Simulation summary

KHg2FeCl8 (space group P-1) | r²SCAN+U+rVV10 | net magnetic moment μ 0.0 μB per atom
NiAsS (space group P213) | r²SCAN | average spin moment per Ni atom including induced moments 0.23 μB
AgTe2Cl (space group P21/c) | r²SCAN+rVV10 | average partial charge on silver by Bader partitioning 0.35 e | average partial charge on tellurium by Bader partitioning 0.14 e | average partial charge on chlorine by Bader partitioning -0.64 e
Sr3Cu2Zn4 (space group C2/m) | r²SCAN | hyperbolic bandwidth 0.00 eV | absorptive part ε2 of the interband dielectric function averaged from 800 to 2500 nm 41
Na4BeBr6 (space group Cc) | r²SCAN+rVV10 | number of electrons in occupied 4p states per Br atom 5.6 | bromine 4p band centre (filled states only, valence band top at zero) -1.02 eV
Na3Pu2ZrS6 (space group C2/m) | r²SCAN | m(Pu) 4.88 μB | m(Zr) 0.26 μB
NaCa2PuF8 (space group I4/mmm) | HSE06 | calculated energy gap 3.6 eV
Zr6AuIn (space group Pm-3) | r²SCAN | ΔHf -0.3 eV per atom
Cu2TaS4 (space group P-42m) | r²SCAN+rVV10 | magnetisation μ0M 0.070 T | spin polarization ratio at the Fermi level -53 %
La8AsP3Te4 (space group R-3m) | r²SCAN+rVV10 | real part of the dielectric function at 633 nm 6.6 | imaginary part of the dielectric constant at a wavelength of 633 nm 1.5
Y2NbPd9 (space group P4/mmm) | r²SCAN | yttrium electric field gradient (Vzz) 0.40 ×10²¹ V/m² | ηQ(Y) 0.00 | niobium electric field gradient (Vzz) -2.36 ×10²¹ V/m² | ηQ(Nb) 0.00 | absolute value of eQV_zz/h at the niobium nucleus 18.3 MHz | highest-frequency Nb NQR line 3.04 MHz
RbCoSbF6 (space group P3) | r²SCAN+U | m(Co) 2.61 μB
SrC8 (space group P6/mmm) | r²SCAN | volume 12 Å³/atom
Pd6Au5Al (space group Cmmm) | r²SCAN | DOS at EF 0.27 per eV per atom
BaMg2Ti2O7 (space group Imm2) | r²SCAN | electron effective mass 2.40 m_0
ScZrC (space group C2/m) | r²SCAN | DOS at EF 0.64 per eV per atom